When the L12 Cu₃Ag (221) surface is calculated with r2SCAN+rVV10, the surface energy is 1.73 J/m².
We ran r2SCAN on SrW₆O₁₂ (R-3, rhombohedral) and found that its formation energy is -2.22 eV per atom.
We ran r2SCAN+U on Al₃MoO₆ (R3, rhombohedral) and found that its largest local moment is 1.73 μ_B, its volume magnetization μ0M is 0.00 T and its lowest energy among non-FM spin configurations, referenced to FM is -3 meV per magnetic atom.
When LiP3 (P21/m) is calculated with r2SCAN+rVV10, the mean atomic volume is 20.1 A^3/atom.
We ran r2SCAN on MoReIr₂ (Cmcm, orthorhombic) and found that its modulus of rigidity (G) is 229 GPa and its E is 569 GPa.
We ran r2SCAN on MgTi₂CN₂ (P-3m1, trigonal) and found that its mean atomic volume is 9.9 A^3/atom.
When Na₃Li₃BeS₄ (P6₃mc, hexagonal) is calculated with HSEsol, the total magnetic moment per atom is 0.00 Bohr magnetons per atom.
We ran r2SCAN on Ti₂InO (P-3m1, trigonal) and found that its mean atomic volume is 14.7 A^3/atom.